Simulation summary

r2SCAN predicts that Pt5Sn [Cmmm] has a density of states N(E) averaged over approximately EF ± 0.4 eV of 0.753 states/eV per atom.

AM05 predicts that Pd3WTi2Ge3 [Amm2] has a density of states N(E) averaged over approximately EF ± 0.4 eV of 0.752 states/eV per atom.

HSE06 predicts that Cd substituting for V in ZnV2O4 [I41/amd] (1 in 8) (remark: not the ground state) has a density of states N(E) averaged over approximately EF ± 0.4 eV of 0.002 states/eV per atom, a net μ_spin per cell of 13 μB and a largest atomic spin magnetic moment of 1.672 μB.

r²SCAN-L gives Ga2CuAu3 [Pmmn] a density of states N(E) averaged over approximately EF ± 0.4 eV of 0.318 states/eV per atom.